First-principles data

According to r2SCAN+rVV10, orthorhombic ScSeBr (space group Pmmn) has a crystal density of 4.23 g cm⁻³, an energy relative to competing phases of 2 meV/atom and a cohesive energy per atom of 4.76 eV/atom.
At the r2SCAN+rVV10 level, PbSnTe2 (space group R-3m) shows a crystal density of 7.31 g cm⁻³, an energy relative to competing phases of 5 meV/atom and a cohesive energy per atom of 3.28 eV/atom.
According to r2SCAN meta-GGA, ErCd2In (space group Cmcm) has a crystal density of 9.12 g cm⁻³ and an electronic density of states at the Fermi level N(E<sub>F</sub>) of 0.398 per eV per atom.
According to r2SCAN+rVV10, tetragonal Cs<sub>2</sub>KCuO<sub>2</sub> (space group P4<sub>2</sub>/mnm) has a crystal density of 4.40 g cm⁻³, an energy relative to competing phases of 50 meV/atom and a cohesive energy per atom of 3.22 eV/atom.
At the r2SCAN meta-GGA level, tetragonal YbGa<sub>6</sub> (space group P4/nbm) shows a crystal density of 7.28 g cm⁻³, an energy relative to competing phases of 6 meV/atom, a cohesive energy per atom of 3.03 eV/atom and an electronic density of states at the Fermi level N(E<sub>F</sub>) of 0.32 per eV per atom.
According to r2SCAN+rVV10, tetragonal K<sub>3</sub>Pt<sub>2</sub>H<sub>8</sub> (space group P4/mmm) has a crystal density of 4.30 g cm⁻³, an energy relative to competing phases of 183 meV/atom, a cohesive energy per atom of 2.87 eV/atom and an electronic density of states at the Fermi level N(E<sub>F</sub>) of 0.04 per eV per atom.
At the r2SCAN+rVV10 level, monoclinic CrSb<sub>2</sub>S<sub>4</sub>Br (space group C2/m) shows a crystal density of 4.58 g cm⁻³, an energy relative to competing phases of 30 meV/atom and a cohesive energy per atom of 3.50 eV/atom.
According to r2SCAN meta-GGA, rhombohedral LiMgCdIn (space group R-3m) has a crystal density of 5.05 g cm⁻³, an energy relative to competing phases of 95 meV/atom, a cohesive energy per atom of 1.84 eV/atom and an electronic density of states at the Fermi level N(E<sub>F</sub>) of 0.27 per eV per atom.
According to r2SCAN meta-GGA, Nb2CS2 (space group R-3m) has a crystal density of 5.24 g cm⁻³, an energy relative to competing phases of 36 meV/atom, a cohesive energy per atom of 6.31 eV/atom and an electronic density of states at the Fermi level N(E<sub>F</sub>) of 0.31 per eV per atom.
According to r2SCAN meta-GGA, hexagonal CsY<sub>3</sub>Zn<sub>4</sub>Te<sub>2</sub> (space group P6<sub>3</sub>/mmc) has a crystal density of 5.50 g cm⁻³, an energy relative to competing phases of 31 meV/atom, a cohesive energy per atom of 3.25 eV/atom and an electronic density of states at the Fermi level N(E<sub>F</sub>) of 0.32 per eV per atom.
At the r2SCAN+rVV10 level, triclinic Na<sub>3</sub>(CN<sub>2</sub>)(N<sub>3</sub>) (space group P-1) shows a crystal density of 1.99 g cm⁻³ and a cohesive energy per atom of 4.26 eV/atom.
According to DFT (PBE), AgInTe2 (space group Pmc21) has a crystal density of 5.66 g cm⁻³, an energy relative to competing phases of 10 meV/atom, a cohesive energy per atom of 2.70 eV/atom and an electronic density of states at the Fermi level N(E<sub>F</sub>) of 0.00 per eV per atom. Measurements on AgInTe2 (I-42d) find a cohesive energy of 2.68 eV per atom (mass spectrometry). Measurements on AgInTe2 (chalcopyrite, I-42d) find a density of 6.12 g/cm³ (X-ray).